First-principles data

| compound | space group | system | functional | remark | result | experiment |
|---|---|---|---|---|---|---|
| SrAuSn2 | Cmcm | +2% uniaxial strain along [100] | optB88-vdW | - | calculated band gap 0.0 eV | - |
| Co2 Ni1 Ru1 Si2 | P3m1, #156 | - | DFT-PBEsol | - | net magnetization 0.1 μB/atom | - |
| Mn1 Te4 Zr1 | P$\bar{3}$m1, #164 | - | rev-vdW-DF2 | - | density of electronic states g(E) within roughly 0.2 eV on either side of the Fermi level 0.536 states/eV per atom; spin polarization P close to the Fermi level -28.41 %; maximum local spin moment 2.944 Bohr magnetons | - |
| Mg2SiO4 | C2/m | - | DFT-r2SCAN | - | formation energy from the elements -2.9 eV/atom | Mg2SiO4 (forsterite, Pnma): formation enthalpy -2173 kJ/mol (298.15 K) |
| Pb4SnSe2Te3 | R3m | - | DFT-r2SCAN | - | directional harmonic mean hole mass ⟨1/m$_{h}$*⟩⁻¹ 0.158 m_0 | - |
| Cr1 Mn1 Ti2 Zr2 | Cmcm, #63 | - | MN15-L | - | density of electronic states g(E) within roughly 0.4 eV on either side of the Fermi level 0.985 states/eV per atom | - |
| Al1 Au1 Se4 Sn1 | P1, #1 | - | B1WC | doubtful: it includes the strain energy of another functional's geometry | energy relative to the I$\bar{4}$ ordering 43.61 meV atom⁻¹ | - |
| Ge2 Os2 Sc1 | I4/mmm, #139 | - | DFT-r2SCAN | - | elastic stiffness constant C$_{33}$ 259.1 GPa; elastic stiffness constant C$_{44}$ 45.80 GPa; Poisson's ratio (Voigt–Reuss–Hill average) 0.362; v$_{L}$ (polycrystal) 4.685 km/s; transverse acoustic velocity v$_{T}$ in polycrystalline form 2.180 km/s; Debye temperature Θ$_{D}$ from the average sound velocity 284.3 K | - |
| NbOF2 | P4/mmm | - | AM05 | - | density of electronic states g(E) within roughly 0.4 eV on either side of the Fermi level 0.468 states/eV per atom | - |
| Ca3 Ce1 Pd4 | P4/mmm, #123 | - | DFT-PBEsol | - | density of electronic states g(E) within roughly 0.2 eV on either side of the Fermi level 1.120 states/eV per atom; spin polarization P close to the Fermi level 48.29 %; maximum local spin moment 0.527 Bohr magnetons | - |
| SrPtSn3 | I4mm | - | DFT-r2SCAN | - | calculated density 8.069 g/cm^3; mean nearest-neighbour (NN) spacing 2.824 Å; cell length a 4.846 Å; c-axis lattice parameter 11.20 Å; avg. 1NN shell distance (Sn site) 2.900 Å | - |
| CaAu2Se4 | I41/a | at 1 GPa | DFT-r2SCAN | - | atomic volume 24 Å^3/atom | - |
| Ba3 Hf1 O9 Sc2 | P$\bar{3}$m1, #164 | - | rSCAN | - | density of electronic states g(E) within roughly 0.4 eV on either side of the Fermi level 0.799 states/eV per atom | - |
| MgIn2O4 | Cmce | - | SCAN | - | formation energy from the elements -2.0 eV/atom | - |
| Hf1 O4 Zr1 | R$\bar{3}$m, #166 | - | DFT (LDA) | - | calculated smallest valence-to-conduction band gap at the same k-point 3.492 eV | - |
| Li1 Nb13 O33 | C2/m, #12 | - | DFT-r2SCAN | - | m$_{e}$* 0.88 m_0 | - |